Calculated properties

Within LAK ΔSCF on r²SCAN geometries, an O atom (neighbours Ga at 1.88 Å (which has 3 O), In at 2.12 Å (6 O), In at 2.17 Å (6 O); 3.1 Å from the defect) at an O vacancy (charge 0; the missing O was bonded to 1 In and 2 Ga; nearest metals Ga at 1.5 Å, Ga at 1.6 Å, In at 2.3 Å, In at 3.5 Å and Ga at 3.6 Å) in amorphous In-Ga oxide (In:Ga = 1:1) (remark: not checked against measurements; a learned potential made the glass; includes a lasting rearrangement of the glass) is found to have an O 1s BE shift vs. mean O BE of the defect-free film of -0.43 eV.
An O atom (bonded to 1 B at 1.37 Å and 1 Si at 1.61 Å with an angle of 129°; bonded to the added B; 4.2 Å into the amorphous SiO2 from the interface) at a Si dangling bond (backed by three O) with B in place of the Si (charge 0; 3.3 Å into the amorphous SiO2 from the interface) in a stack of SiO2/Si(001) stack was studied in HSE06 ΔSCF (remark: atoms' shifts narrowly missed their lab check; one small model of the interface), where its EB(O 1s, with defect) − EB(O 1s, same atom without defect) equals 0.27 eV.